First-principles data

HfO2 (Pca21), Zr on Hf's site next to interstitial O, charge 0, at a 3-fold site of O, C1 symmetry, local vibrational mode: the only one, mainly a stretch of O-O
functional: r2SCAN meta-GGA
kinetic energy distribution (KED) fraction for the O atom in the defect: 0.54
normalised kinetic energy distribution (KED) weight in the mode for a neighbouring O atom 1.45 Å away from the defect's O: 0.44

wurtzite GaN (P63mc), Ca on Ga's site next to interstitial Be, charge +1, C1 but nearly Cs symmetry, local vibrational mode: the 5th highest of 9 found about its light atoms, in a phonon gap
functional: r2SCAN meta-GGA
remark: further local modes may be missing
fraction of the mode's kinetic energy on a nearby N atom (3rd largest contribution among 3 such atoms): 0.07